With r2SCAN, we obtain for BaSrMg2SiGe (Imm2) a mean interatomic distance between germanium and its 4 nearest neighbouring atoms of 2.831 Å.